Q: What does r²SCAN give for SmYbHf$_2$Si$_8$C$_3$N$_{11}$ in #1 (temperature: 300)?
A: The lattice thermal conductivity in its best direction at 300 K by the Boltzmann equation in r2SCAN is 2.41 W/(m K), the mean lattice thermal conductivity with one isotope of each element at 300 K by the Boltzmann equation in r2SCAN is 2.19 W/(m K), the share of the heat-carrying phonons' scattering that is by four-phonon collisions at 300 K by the Boltzmann equation in r2SCAN is 8.7 %, the free path beyond which half of the heat is carried at 300 K by the Boltzmann equation in r2SCAN is 2.7 nm, the lattice thermal conductivity along a at 300 K by the Boltzmann equation in r2SCAN is 2.40 W/(m K) and the lattice thermal conductivity along b at 300 K by the Boltzmann equation in r2SCAN is 2.29 W/(m K).

Task: estimate the r2SCAN+rVV10 result for chalcopyrite lithium indium telluride in #122.
Answer: density 4.79 g/cm³, energy above competing phases -31 meV/atom and cohesive energy 3.07 eV/atom
In the lab, LiInTe2 (I-42d) shows a density of 4.87 g/cm³ (tetragonal).